formula & symmetry & case & theory & result \\
\hline
ordered Rb$_{3}$Au$_{2}$Br$_{0.5}$Cl$_{0.5}$ & I4/mmm & - & mBEEF & ΔE$_{f}$ -0.95 eV per atom \\
Au$_{4}$Si & I$\bar{4}$2m & [110] axis strained by -4.5%, remaining dimensions unchanged & optB88-vdW & density of electronic states g(E) within roughly 0.2 eV on either side of the Fermi level 0.121 states/eV per atom; E$_{strain}$ 15.48 meV/atom; uniaxial stress (tension positive) -6.432 GPa \\